Relaxed structures from a DFT study of interstitial H near the interface of SiO2 on Si(001)

They can include metastable forms and reference structures, such as a clean host or a free molecule. Learned potentials proposed many of the starting structures, and made any amorphous part.

A periodic cell (H7O86Si166, charge -1), relaxed in HSE06:
259
Lattice="12.1738 0 0 0 12.1738 0 -0.3008 0.1299 29.8115" pbc="T T T"
O 0.971 8.322 0.037
O 5.983 6.073 0.136
Si 9.371 11.256 0.137
O 3.825 1.368 0.256
Si 2.466 8.945 0.425
O 10.437 10.112 0.521
Si 2.273 0.915 0.576
Si 5.304 1.907 0.729
Si 4.491 5.552 0.654
Si 7.468 6.618 0.706
Si 11.728 7.679 0.662
Si 7.131 10.562 0.663
Si 11.914 3.904 0.777
Si 9.567 3.29 0.937
O 9.865 0.328 1.019
Si 2.332 10.972 1.711
Si 3.524 7.335 1.844
Si 6.124 0.069 1.959
Si 1.124 2.426 1.982
Si 12.105 5.869 2.013
Si 7.212 8.586 1.965
Si 10.917 9.432 1.954
Si 4.827 3.732 2.084
Si 8.419 4.969 2.071
Si 9.664 1.394 2.247
Si 0.527 10.406 3.194
Si 4.182 11.549 3.174
Si 2.929 3.134 3.338
Si 1.773 6.634 3.282
Si 5.33 8.003 3.264
Si 6.645 4.278 3.433
Si 10.255 5.551 3.417
Si 9.049 9.085 3.359
Si 7.813 0.68 3.465
Si 11.588 1.769 3.472
Si 3.552 1.212 4.582
Si 1.133 8.539 4.568
Si 10.882 3.668 4.712
Si 2.371 4.909 4.743
Si 5.996 6.172 4.663
Si 4.757 9.794 4.654
Si 8.449 10.952 4.696
Si -0.043 12.099 4.748
Si 7.209 2.476 4.811
Si 9.659 7.337 4.788
Si 1.786 0.6 6.036
Si 5.337 1.824 6.039
Si 11.53 7.962 6.043
Si 2.935 9.146 5.995
Si 6.601 10.357 6.032
Si 9.07 3.064 6.097
Si 0.525 4.295 6.064
Si 4.207 5.52 6.059
Si 7.804 6.727 6.08
Si 10.267 11.546 6.071
Si 9.672 1.22 7.415
Si 1.145 2.444 7.384
Si 4.781 3.666 7.397
Si 8.434 4.894 7.43
Si -0.07 6.123 7.409
Si 3.57 7.343 7.396
Si 7.209 8.549 7.429
Si 10.884 9.745 7.44
Si 2.36 10.957 7.398
Si 5.991 12.184 7.395
Si 7.827 0.625 8.749
Si 2.96 3.067 8.75
Si 11.496 1.845 8.759
Si 6.606 4.257 8.771
Si 10.274 5.51 8.766
Si 1.755 6.716 8.762
Si 5.392 7.925 8.782
Si 9.047 9.133 8.79
Si 0.534 10.386 8.776
Si 4.176 11.561 8.759
Si 3.564 1.234 10.098
Si 7.238 2.445 10.127
Si 10.897 3.678 10.121
Si 2.374 4.887 10.118
Si 5.992 6.078 10.141
Si 1.122 8.537 10.107
Si 4.786 9.753 10.125
Si 8.441 10.986 10.116
Si -0.077 12.216 10.134
Si 9.64 7.293 10.151
Si 1.75 0.651 11.485
Si 5.393 1.83 11.451
Si 9.067 3.077 11.484
Si 0.572 4.262 11.477
Si 4.173 5.48 11.521
Si 7.818 6.66 11.518
Si 11.478 7.921 11.474
Si 2.949 9.128 11.451
Si 6.61 10.382 11.465
Si 10.26 11.612 11.479
Si -0.035 6.087 12.809
Si 7.196 8.537 12.787
Si 10.83 9.754 12.796
Si 2.321 10.95 12.773
Si 6.005 12.211 12.828
Si 9.684 1.278 12.853
Si 1.183 2.467 12.894
Si 4.808 3.624 12.852
Si 8.447 4.843 12.925
Si 3.536 7.332 12.851
Si 8.976 9.187 14.139
Si 0.502 10.327 14.112
Si 4.142 11.542 14.115
Si 7.829 0.704 14.18
Si 11.518 1.865 14.232
Si 10.361 5.487 14.188
Si 1.739 6.687 14.241
Si 5.379 7.963 14.157
Si 3.049 2.996 14.285
Si 6.578 4.196 14.284
Si 9.724 7.379 15.418
Si 5.987 6.145 15.479
Si 1.048 8.528 15.547
Si 4.769 9.772 15.528
Si 8.401 11.049 15.475
Si -0.129 12.124 15.467
Si 3.595 1.081 15.618
Si 10.925 3.678 15.628
Si 2.496 4.882 15.593
Si 7.165 2.361 15.747
H 9.739 1.046 16.54
Si 7.962 6.549 16.64
Si 6.443 10.904 16.745
Si 1.777 0.079 16.789
Si 11.224 8.519 16.84
Si 2.833 9.337 16.797
Si 10.196 11.68 16.833
Si 8.911 3.492 16.881
Si 0.67 4.317 16.919
Si 5.541 1.02 16.985
Si 4.308 5.555 16.993
O 8.306 5.021 17.099
O 10.718 10.007 17.059
O 2.343 10.804 17.31
O 0.38 5.766 17.602
H 4.79 4.331 17.699
O 7.847 7.586 17.899
O 3.095 8.408 18.14
O 6.852 10.121 18.146
O 1.308 0.75 18.199
O 1.059 3.338 18.169
O 11.333 7.876 18.349
H 10.113 11.924 18.297
O 9.232 3.117 18.447
Si 4.155 7.279 18.633
Si 11.687 6.383 18.81
Si 7.034 8.65 18.788
Si 1.597 2.087 19.028
O 10.353 5.506 19
O 5.553 8.03 18.971
Si 4.604 1.33 19.191
O 3.206 2.193 19.245
Si 9.672 4.172 19.591
O 4.311 12.021 19.825
O 3.719 6.699 20.116
O 5.628 2.107 20.186
O 0.393 6.377 20.151
O 7.842 8.821 20.179
O 0.784 1.981 20.43
O 10.771 3.44 20.491
O 8.415 4.648 20.465
H 2.119 11.003 20.617
O 6.081 5.729 20.809
O 10.586 0.889 21.142
O 7.992 1.454 21.103
H 2.391 7.987 21.056
O 8.726 11.14 21.147
Si 3.452 11.393 21.068
Si 11.537 2.209 21.161
Si 4.702 6.353 21.373
Si 6.542 2.018 21.509
Si 7.268 4.917 21.535
Si 8.119 9.689 21.509
Si 0.532 6.969 21.636
Si 9.116 0.437 21.655
O 1.712 8.063 21.731
O 4.2 10.108 21.706
O 6.714 3.509 22.108
O 11.323 7.668 22.064
O 3.337 0.348 22.23
O 5.033 7.694 22.2
O 4.008 5.229 22.301
O 6.717 9.799 22.294
O 9.176 9.011 22.508
O 5.849 1.081 22.647
O 0.791 5.705 22.616
Si 5.232 9.249 22.585
O 11.781 2.655 22.701
O 7.758 5.809 22.798
Si 4.328 1.137 23.22
O 3.885 2.683 23.189
O 9.963 4.563 23.21
Si 10.375 8.233 23.22
O 9.047 0.527 23.276
Si 3.876 4.236 23.567
Si 11.011 3.508 23.835
Si 8.952 5.636 23.872
Si 1.08 5.324 24.146
O 9.73 7.028 24.097
O 11.252 9.15 24.234
O 5.004 9.412 24.191
O 2.461 4.525 24.27
O 11.309 0.235 24.486
Si 9.861 0.934 24.597
O 4.241 0.459 24.699
O 10.123 2.518 24.75
O -0.08 4.334 24.704
O 5.042 4.521 24.661
O 1.145 6.673 25.016
O 1.699 11.99 24.988
O 4.803 7.051 25.162
O 8.412 5.104 25.292
Si 5.435 8.505 25.463
O 7.058 8.498 25.638
Si 0.225 12.147 25.631
Si 11.174 9.365 25.843
Si 3.089 12.276 25.777
O 9.077 0.451 25.906
Si 4.947 5.606 25.856
O 9.589 9.407 26.136
O -0.246 10.735 26.308
Si 1.127 7.367 26.468
O 2.262 8.518 26.513
O 0.323 1.295 26.604
O 11.873 8.123 26.63
Si 8.072 9.264 26.649
O 6.284 5.723 26.741
O 3.306 11.004 26.745
O 2.914 1.387 26.755
Si 7.757 5.07 26.759
O 3.689 5.212 26.769
O 7.473 10.758 26.833
O 4.811 8.983 26.883
O 7.468 3.555 27.219
Si 8.3 12.099 27.198
Si 3.317 9.478 27.267
Si 1.566 1.916 27.486
O 1.757 3.537 27.641
O 1.4 6.193 27.57
O 7.3 1.042 27.776
Si 2.489 4.995 27.815
O 8.721 5.885 27.779
O 8.16 8.473 28.053
Si 7.298 2.515 28.434
O 9.333 11.722 28.381
Si 8.734 7.154 28.817
O 1.288 1.208 28.916
O 3.01 9.379 28.855
H -0.166 4.265 29.177
H 6.042 10.477 29.234
O 5.905 2.583 29.27
O 3.171 5.17 29.275
O 8.563 2.815 29.384
O 10.261 7.426 29.352

A periodic cell (H7O86Si166, net moment 1 μB), relaxed in HSE06:
259
Lattice="12.1738 0 0 0 12.1738 0 -0.3008 0.1299 29.8115" pbc="T T T"
O 0.972 8.328 0.04
O 5.988 6.077 0.139
Si 9.377 11.256 0.144
O 3.831 1.373 0.258
Si 2.467 8.949 0.427
O 10.445 10.113 0.526
Si 2.28 0.919 0.576
Si 5.308 1.912 0.732
Si 4.498 5.555 0.657
Si 7.473 6.622 0.705
Si 11.731 7.681 0.661
Si 7.137 10.566 0.667
Si 11.92 3.91 0.775
Si 9.575 3.295 0.935
O 9.874 0.329 1.025
Si 2.338 10.978 1.712
Si 3.531 7.342 1.844
Si 6.13 0.074 1.96
Si 1.133 2.433 1.979
Si 12.113 5.874 2.012
Si 7.218 8.591 1.966
Si 10.924 9.434 1.959
Si 4.835 3.737 2.088
Si 8.428 4.975 2.069
Si 9.672 1.4 2.246
Si 0.535 10.412 3.195
Si 4.189 11.555 3.174
Si 2.936 3.143 3.337
Si 1.781 6.642 3.282
Si 5.336 8.012 3.264
Si 6.654 4.287 3.432
Si 10.263 5.56 3.413
Si 9.054 9.093 3.36
Si 7.819 0.688 3.463
Si 11.6 1.776 3.467
Si 3.561 1.221 4.579
Si 1.145 8.547 4.568
Si 10.896 3.677 4.701
Si 2.382 4.919 4.741
Si 6.007 6.183 4.66
Si 4.766 9.804 4.657
Si 8.456 10.962 4.693
Si -0.034 12.107 4.745
Si 7.218 2.485 4.807
Si 9.669 7.347 4.786
Si 1.796 0.609 6.032
Si 5.344 1.837 6.035
Si 11.54 7.973 6.04
Si 2.945 9.153 5.999
Si 6.61 10.374 6.034
Si 9.087 3.072 6.082
Si 0.535 4.307 6.056
Si 4.219 5.533 6.056
Si 7.815 6.739 6.075
Si 10.274 11.557 6.066
Si 6.001 0.031 7.396
Si 9.68 1.232 7.407
Si 1.155 2.456 7.372
Si 4.795 3.681 7.393
Si 8.457 4.901 7.411
Si -0.056 6.135 7.402
Si 3.583 7.35 7.401
Si 7.22 8.564 7.425
Si 10.894 9.758 7.433
Si 2.373 10.968 7.397
Si 11.506 1.859 8.744
Si 2.966 3.084 8.737
Si 6.637 4.266 8.75
Si 7.836 0.654 8.75
Si 10.287 5.523 8.754
Si 1.765 6.718 8.763
Si 5.407 7.94 8.782
Si 9.058 9.149 8.784
Si 0.543 10.399 8.769
Si 4.188 11.579 8.759
Si -0.065 0.062 10.121
Si 3.57 1.26 10.087
Si 7.255 2.476 10.139
Si 10.91 3.69 10.105
Si 2.379 4.886 10.126
Si 6.035 6.082 10.114
Si 9.654 7.306 10.138
Si 1.136 8.549 10.093
Si 4.801 9.771 10.126
Si 8.447 11.008 10.103
Si 5.391 1.861 11.444
Si 2.958 9.142 11.439
Si 1.757 0.675 11.477
Si 9.092 3.129 11.492
Si 0.565 4.251 11.488
Si 4.223 5.469 11.472
Si 7.839 6.685 11.517
Si 11.494 7.926 11.456
Si 6.63 10.404 11.468
Si 10.264 11.645 11.457
Si 10.83 9.774 12.746
Si 5.989 0.063 12.811
Si 9.689 1.311 12.839
Si -0.018 6.094 12.799
Si 3.613 7.324 12.773
Si 7.219 8.559 12.795
Si 2.33 10.974 12.754
Si 1.173 2.458 12.929
Si 4.806 3.642 12.86
Si 8.488 4.901 12.954
Si 7.803 0.793 14.138
Si 1.849 6.617 14.122
Si 5.392 7.991 14.144
Si 9.015 9.228 14.132
Si 0.491 10.327 14.058
Si 4.138 11.557 14.111
Si 10.405 5.568 14.25
Si 11.489 1.853 14.28
Si 3.039 3.013 14.31
Si 6.591 4.241 14.269
Si 1.266 8.502 15.292
Si 8.328 11.112 15.394
Si 6.011 6.185 15.462
Si 9.819 7.511 15.514
Si 4.779 9.796 15.525
Si 12.006 12.051 15.507
Si 3.571 1.082 15.615
Si 2.509 4.906 15.623
Si 7.137 2.418 15.75
Si 10.941 3.723 15.664
Si 7.979 6.638 16.625
Si 1.758 0.073 16.803
Si 2.845 9.334 16.777
Si 6.422 10.948 16.752
Si 10.1 11.523 16.82
Si 8.886 3.585 16.884
H 0.115 9.176 16.897
Si 5.514 1.055 16.99
Si 0.662 4.411 16.976
Si 4.346 5.585 16.987
O 8.332 5.112 17.1
Si 10.922 8.713 17.28
O 2.286 10.778 17.304
O 0.306 5.864 17.643
H 4.833 4.355 17.679
O 10.165 10.1 17.665
H 9.88 0.45 17.793
O 7.82 7.654 17.891
O 3.051 8.388 18.109
O 6.852 10.18 18.149
O 1.283 0.801 18.18
O 1.055 3.412 18.216
O 9.176 3.119 18.427
Si 4.138 7.288 18.633
O 11.102 7.863 18.644
Si 6.998 8.702 18.795
Si 11.639 6.371 18.928
O 5.51 8.099 18.949
Si 1.582 2.126 19.041
O 10.36 5.425 19.084
Si 4.59 1.344 19.207
O 3.192 2.208 19.253
Si 9.621 4.11 19.633
O 4.281 12.024 19.811
O 3.723 6.649 20.074
O 5.634 2.092 20.193
O 0.431 6.384 20.204
O 7.804 8.833 20.184
O 0.761 1.972 20.432
O 10.694 3.335 20.514
O 8.357 4.603 20.473
H 2.113 10.995 20.627
O 6.047 5.716 20.837
O 8.002 1.46 21.125
O 8.69 11.134 21.145
Si 3.45 11.4 21.074
O 10.593 0.818 21.177
Si 11.522 2.156 21.196
Si 4.652 6.346 21.374
H 1.941 8.666 21.382
Si 6.54 2.005 21.529
Si 8.093 9.683 21.525
Si 7.229 4.903 21.562
Si 9.102 0.414 21.683
Si 0.541 6.933 21.714
O 4.174 10.103 21.709
O 1.801 7.911 21.952
O 6.683 3.493 22.14
O 11.32 7.665 22.056
O 3.324 0.356 22.223
O 5.008 7.692 22.184
O 3.96 5.228 22.312
O 6.692 9.791 22.308
O 9.169 9.003 22.497
O 5.839 1.052 22.645
Si 5.207 9.235 22.592
O 11.772 2.631 22.721
O 0.749 5.652 22.666
O 7.756 5.794 22.806
Si 4.321 1.132 23.226
O 3.891 2.679 23.184
O 9.972 4.559 23.214
Si 10.368 8.228 23.219
O 9.024 0.49 23.297
Si 3.86 4.23 23.577
Si 10.995 3.488 23.854
Si 8.953 5.625 23.877
O 9.726 7.022 24.091
Si 1.064 5.279 24.197
O 11.248 9.145 24.229
O 4.975 9.404 24.193
O 2.445 4.483 24.298
O 11.296 0.236 24.494
Si 9.84 0.916 24.614
O 4.229 0.447 24.696
O 10.08 2.505 24.744
O -0.096 4.287 24.747
O 5.031 4.52 24.662
O 1.132 6.638 25.047
O 1.687 11.991 24.984
O 4.8 7.046 25.164
O 8.419 5.096 25.297
Si 5.424 8.502 25.466
O 7.047 8.504 25.631
Si 0.215 12.146 25.637
Si 11.166 9.361 25.841
Si 3.076 12.271 25.778
O 9.064 0.439 25.923
Si 4.944 5.602 25.861
O 9.579 9.407 26.122
O -0.252 10.73 26.306
Si 1.117 7.358 26.488
O 2.251 8.51 26.518
O 0.317 1.292 26.61
O 11.862 8.118 26.63
Si 8.065 9.261 26.646
O 6.285 5.715 26.739
O 3.29 10.998 26.742
O 2.908 1.386 26.751
Si 7.758 5.061 26.763
O 3.684 5.216 26.776
O 7.462 10.751 26.848
O 4.802 8.981 26.885
O 7.47 3.545 27.217
Si 8.289 12.089 27.216
Si 3.307 9.474 27.268
Si 1.562 1.916 27.488
O 1.756 3.537 27.646
O 1.397 6.193 27.597
O 7.294 1.034 27.797
Si 2.489 4.994 27.826
O 8.721 5.874 27.785
O 8.162 8.463 28.045
Si 7.3 2.514 28.44
O 9.334 11.715 28.388
Si 8.738 7.15 28.815
O 1.291 1.206 28.918
O 3.007 9.381 28.857
H -0.159 4.274 29.176
H 6.048 10.48 29.238
O 5.908 2.594 29.277
O 3.177 5.165 29.285
O 8.567 2.818 29.386
O 10.263 7.426 29.353
